Computed values

Calculations on triclinic ordered MgSn0.25Ge0.25Si0.5O3 in P1, #1 (ε_biax = +2% in the (100) plane) with DFT-PBEsol yield a volume of 12.2 Å3/atom.
With DFT-PBEsol, we obtain for ZrSn3S8 in R-3m (+3.6% uniaxial strain along [0001]) a volume of 23.7 Å3/atom.
With PET-OMAD-S (machine-learned potential), we obtain for monoclinic YGa2AlN4 in Pm, #6 a volume of 12.6 Å3/atom.
Calculations on trigonal HfSeTe in P3m1, #156 with DFT (LDA) yield a volume of 25.7 Å3/atom.